First-principles data

optB88-vdW predicts that the (110) surface of TiSiGe (F222) (8.4 Å film) (remark: doubtful: it includes the strain energy of another functional's geometry) has a surface formation energy of 1.9 J/m2.